Computed values

With transition-state theory on r2SCAN+rVV10 (no better than guessing on published processes), we obtain for the initial uptake of tricarbonyl(trimethylenemethane)ruthenium after the inhibitor butanal (100 Pa; a layer with a one-molecule gap in each cell wherever it stays) on clean (0001) face of ruthenium versus the (0001) face of β-Si3N4 carrying 6.0 OH and 6.0 NH groups per square nanometer (P_prec = 10 Pa) (remark: this method missed its lab check on sticking probabilities; first steps on ideal surfaces, not a film's selectivity; the slab has a lower form; this approach missed its lab check on selectivity; uptake on Ru(0001) is rough; uptake on hydroxylated Si3N4 may be too low) a decimal log of the ratio of uptake rates on Ru(0001) and on OH-terminated Si3N4 at 150 °C of 14.4 and a decimal log of the ratio of uptake rates on Ru(0001) and on OH-terminated Si3N4 at 250 °C of 12.9.